Calculated properties

Q: What does DFT (r2SCAN) give for orthorhombic MgScZr2 in Pmm2?
A: The ΔE_f is 0.0 eV/atom.

Task: estimate the RPA@r2SCAN result for rhombohedral AgPSn in R3m.
Answer: ΔE_f 0.1 eV/atom

Q: What does DFT (r2SCAN) give for orthorhombic NbPd8V in Cmmm?
A: The ΔE_f is -0.2 eV/atom.

Q: What does TPSS give for cubic MoVW2 in Fm-3m?
A: The ΔE_f is -0.1 eV/atom.

Q: What does DFT-LDA give for B5P2AsSb2 in R3m (remark: doubtful: it includes the strain energy of another functional's geometry)?
A: The ΔE_f is 0.1 eV/atom.

Task: estimate the DFT (r2SCAN) result for orthorhombic ordered TiSi0.5Ge0.5 in Pmmm.
Answer: ΔE_f -0.5 eV/atom

Task: estimate the hybrid DFT (HSE06) result for monoclinic Cs3LaS6Y2 in Cm (remark: doubtful: it includes the strain energy of another functional's geometry).
Answer: ΔE_f -2.0 eV/atom

Task: estimate the PET-OMat-S (machine-learned potential) result for monoclinic Cd2Mg2Se3Te in Pm.
Answer: ΔE_f -0.9 eV/atom

Task: estimate the DFT (r2SCAN) result for orthorhombic AgCd2GaO4 in Pmn2_1.
Answer: ΔE_f -1.3 eV/atom

Q: What does DFT (PBEsol) give for trigonal La3O6Y in P3m1?
A: The ΔE_f is -3.5 eV/atom.

Task: estimate the MS-B86bl result for trigonal Al3In3NP5 in P3m1.
Answer: ΔE_f -0.3 eV/atom

Task: estimate the DFT (PBEsol) result for rhombohedral Hg6S5Se in R3m.
Answer: ΔE_f -0.2 eV/atom

Task: estimate the DFT (PBEsol) result for monoclinic AsGa2Lu2P2Sb in P2.
Answer: ΔE_f -0.5 eV/atom

Q: What does DFT-LDA give for Y2GaC in R-3m?
A: The ΔE_f is -0.4 eV/atom.

Task: estimate the DFT-LDA result for HgInSe in P-6m2 (remark: doubtful: it includes the strain energy of another functional's geometry).
Answer: ΔE_f -0.1 eV/atom

Task: estimate the PET-OMat-S (machine-learned potential) result for Al4N3P in P-43m.
Answer: ΔE_f -1.0 eV/atom

Q: What does SCAN+rVV10 give for monoclinic CdISb in P2_1/m?
A: The ΔE_f is -0.4 eV/atom.

Task: estimate the DFT (r2SCAN) result for cubic Co4MgZr in F-43m.
Answer: ΔE_f -0.2 eV/atom

Q: What does DFT (PBEsol) give for monoclinic Ge3S2Sn2Te3 in Cm?
A: The ΔE_f is -0.2 eV/atom.

Task: estimate the SevenNet-0 (machine-learned potential) result for cubic InLuNi4 in F-43m.
Answer: ΔE_f -0.4 eV/atom

Q: What does DFT (r2SCAN) give for BaRuAs in P4/nmm?
A: The ΔE_f is -0.8 eV/atom.

Q: What does vdW-DF3-opt2 give for tetragonal GaGeNaSe4 in I-4?
A: The ΔE_f is -0.6 eV/atom.

Q: What does MS-PBEl give for orthorhombic In2KPbRbSn in Imm2?
A: The ΔE_f is -0.2 eV/atom.

Q: What does DFT (PBEsol) give for tetragonal GaIr2Zn in P4/mmm?
A: The ΔE_f is -0.3 eV/atom.

Q: What does optB88-vdW give for SrMg5Pd2 in Immm (remark: doubtful: it includes the strain energy of another functional's geometry)?
A: The ΔE_f is -0.5 eV/atom.

Q: What does DFT (r2SCAN) give for cubic CoMn2Sn in F-43m?
A: The ΔE_f is 0.0 eV/atom.

Task: estimate the DFT-LDA result for ZrMoSi in P-62m.
Answer: ΔE_f -0.7 eV/atom

Task: estimate the PET-OMat-S (machine-learned potential) result for RhAl3 in P4/nmm.
Answer: ΔE_f -0.5 eV/atom

Q: What does DFT (PBEsol) give for tetragonal AsNi5Zr in P4/mmm?
A: The ΔE_f is -0.4 eV/atom.

Task: estimate the rVV10 result for Li2ZrCl6 in R-3.
Answer: ΔE_f -2.1 eV/atom

Q: What does WC give for rhombohedral As2BeK3Rb in R3m (remark: doubtful: it includes the strain energy of another functional's geometry)?
A: The ΔE_f is -0.4 eV/atom.

Q: What does r2SCAN-L give for tetragonal BeCd2MgTe4 in P-42m?
A: The ΔE_f is -0.6 eV/atom.